Simulation summary

Within r2SCAN, NiNb2Si2 (Immm, No. 71) is found to have a formation energy per atom of -0.8 eV atom⁻¹.